Calculated properties

DFT-PBEsol run on Al/Al(111), single adatom at an A-type step with alternating Al and Co edge atoms (remark: the same calculation in r2SCAN+rVV10 missed its lab check on barriers; a lower route may have been missed; the adatom is metastable, as it's lower once it enters or rearranges the surface; it may sink or react before it hops; the clean slab's structure differs between functionals; the added element's arrangement is assumed) finished: hopping barrier for interlayer transport down the step, measured from the upper-edge site = 0.430 eV, activation energy for step descent via the exchange mechanism, starting at the upper edge = 0.451 eV
RPBE run on Ni adatom at a close-packed Mo(110) step (remark: the same calculation in r2SCAN+rVV10 missed its lab check on barriers; the saddle is unconfirmed) finished: hopping barrier for interlayer transport down the step, measured from the upper-edge site = 0.696 eV, ES barrier for descent by hopping, E_saddle(step) − E_saddle(terrace) = 0.450 eV